## ordered Hf₀.₅Zr₀.₅O₂ [Pc], complex formed by the O vacancy and the O vacancy (V_O–V_O), on the O site with 2 Hf + 1 Zr neighbours at a mean 2.11 Å and the O site with 2 Hf + 2 Zr neighbours at a mean 2.19 Å, net spin 0 μB at charge +2 and 1 μB at charge +1
HSE06 results
remark: the host also self-traps holes; such barriers missed their lab check, and real ones can be far lower
Marcus capture barrier (hole capture at charge +1): 1.48 eV

## reaction Ni(acac)2(g) + 23/2 O2(g) → Ni(s) + 10 CO2(g) + 7 H2O(g), acac: acetylacetonate
optB88-vdW//rev-vdW-DF2 results
remark: this method missed its lab check, putting depositions too far uphill
electronic reaction energy: -46.92 eV
reaction free energy with each gas at 1 bar (200 °C): -49.56 eV
reaction free energy with each gas at 1 bar (300 °C): -50.15 eV
reaction free energy with each gas at 1 bar (400 °C): -50.73 eV

## amorphous phase of In-Ga-Zn-O with 4:1:1 cation stoichiometry, O atom (bonded to 2 In and 1 Zn; 3.07 Å from the defect) at an O vacancy with one H 3.7 Å away (charge -1; as H on metal; the missing O was bonded to 4 In; the metals nearest to the vacant site are Ga at 1.7 Å, In at 1.7 Å, In at 1.8 Å, In at 3.2 Å and Zn at 3.6 Å)
r2SCAN results
remark: such values missed their lab check; a learned potential made the glass; it may ionize in a larger cell; metals trap two of the electrons, and in HSE06 such forms are almost never as stable as charge +1
quadrupole coupling C_Q of ¹⁷O: 4.85 MHz
field-gradient asymmetry η: 0.32

## amorphous phase of In-Ga-Zn-O with 2:3:1 cation stoichiometry, Ga atom (bonded to 5 O at 1.88 to 1.98 Å), defect-free quenched configuration #4
HSE06 on r2SCAN geometries results
remark: such values missed their lab check; a learned potential made the glass
quadrupole coupling C_Q of ⁷¹Ga: 15.9 MHz

## amorphous indium gallium oxide with an atomic In:Ga ratio of 1:2, O atom (neighbours Ga at 1.88 Å (which has 5 O), Ga at 2.01 Å (6 O), In at 2.17 Å (6 O), In at 2.34 Å (6 O); 2.69 Å from the defect) at an O vacancy (charge +2; the missing O was bonded to 1 In and 2 Ga; nearest metals Ga at 2.1 Å, In at 2.1 Å, Ga at 2.2 Å, Ga at 2.6 Å and Ga at 3.4 Å)
r2SCAN results
remark: not checked against measurements; a learned potential made the glass; without the cell's charged background, about 0.2 eV higher per unit of positive charge; with the core hole its sign may differ
initial-state O 1s binding-energy shift (relative to its element's mean in the defect-free film): 0.34 eV
initial-state O 1s binding-energy shift (relative to the same atom without the defect): 0.88 eV

## interstitial H in amorphous In-Sn oxide (In:Sn = 9:1), 153-atom sample no. 6, Fermi level at the conduction band minimum, against ½H2
HISS results
remark: a learned potential made the glass; not checked against measurements; includes a lasting rearrangement of the glass
formation energy at the most stable site (charge -1, as a hydroxyl beside two trapped electrons): -0.07 eV

## reaction Ru(CO)* → Ru* + CO* on Al-terminated RuAl(100) precovered with 16.7 O per nm², supercell area of 1.07 nm²
optB88-vdW//rev-vdW-DF2 results
remark: the same calculation in rev-vdW-DF2 missed its lab check on clean surfaces' barriers; the surface itself rearranges; the layer rearranges into a lower form than its reference; the layer has a lower arrangement that the search missed; counts from the reactant's rearranged layer; the top may be too high, as its layer is in a higher form than the reactant's; only an estimate, as no saddle converged
activation barrier from the adsorbed reactant: 1.44 eV

## W monomer on Cu(111) with a quarter of the first-layer atoms replaced by Ti
PBEsol results
remark: not checked against measurements; the adatom is metastable, as it's lower once it enters or rearranges the surface; the added element's arrangement is assumed
hopping diffusion barrier in the easiest direction: 0.084 eV

## (101) surface of α-cristobalite SiO₂ with 4.9 Q³ silanols/nm², band of the antisymmetric C-H stretch of CH2 bonded to C and O (one mode per cell) at the reacting site after the step O-H* + SiMe3(OEt) → O-SiMe2(OEt)* + CH4, 1.6 nm² surface cell
rev-vdW-DF2 results
remark: not checked against measurements; the product may have lower forms
infrared intensity (per cell, field normal to the surface): 0.0 km/mol

## gaseous ZrCl3(OPh), name: trichloro(phenoxo)zirconium
binary-encounter-Bethe (BEB) theory on G0W0 levels//ωB97X-D3(BJ) results
remark: not checked against measurements
peak total electron-impact ionization cross section: 29.1 Å²
electron energy at the peak of the ionization cross section: 73 eV

## rearranged form of amorphous Al2O3 with F, one impact of a neutral 25 eV Ar atom, incident along the normal, on a line that passes 1.32 Å from F 0.7 Å above the top and 1.45 Å from Al 0.5 Å below the top, slab at 0 K
r2SCAN molecular dynamics results
remark: not checked against measurements; one trajectory, not a mean; a learned potential made the glass
number of the slab's bonds left broken: 0.00

## reaction Cu(hfac)(cod)* → Cu(hfac)* + cod* on Al-terminated θ-CuAl2(001) precovered with 1.6 hfac per nm², 1.83 nm² cell, cod: 1,5-cyclooctadiene, hfac: hexafluoroacetylacetonate
optB88-vdW//rev-vdW-DF2 results
remark: the same calculation in rev-vdW-DF2 missed its lab check on clean surfaces' barriers; the surface itself rearranges; the layer rearranges into a higher form than its reference, and a lower one may exist; an adsorbed state may be short-lived; it may split as it lands; the barrier may be far too high, as the path may not begin at the reactant's lowest pose; further bonds break past the saddle
activation barrier from the adsorbed reactant: 1.28 eV